First-principles data

With r2SCAN+rVV10, we obtain for ScInSnI₆ (#149) a magnitude of the In quadrupole coupling constant of 1.73 MHz, a frequency of the uppermost In NQR line of 0.288 MHz, a V_zz(Sn) of 0.33 ×10²¹ V/m², a (V_xx − V_yy)/V_zz at the Sn site of 0.00, a V_zz(I) of -24.6 ×10²¹ V/m² and a (V_xx − V_yy)/V_zz at the I site of 0.12. With r2SCAN meta-GGA, we obtain for Hf₄CoCu (#123) a magnitude of the Cu quadrupole coupling constant of 20.3 MHz and a frequency of the uppermost Cu NQR line of 10.2 MHz. Calculations on SbSAt (Pnma) with r2SCAN+rVV10 yield a magnitude of the S quadrupole coupling constant of 11.8 MHz, a frequency of the uppermost S NQR line of 6.74 MHz, a V_zz(At) of -74.8 ×10²¹ V/m² and a (V_xx − V_yy)/V_zz at the At site of 0.55. With r2SCAN+rVV10, we obtain for C₄H₁₁BBrF₄N (#11) a magnitude of the N quadrupole coupling constant of 0.424 MHz, a frequency of the uppermost N NQR line of 0.377 MHz, a V_zz(Br) of 80.0 ×10²¹ V/m², a (V_xx − V_yy)/V_zz at the Br site of 0.06, a magnitude of the Br quadrupole coupling constant of 597 MHz and a frequency of the uppermost Br NQR line of 299 MHz.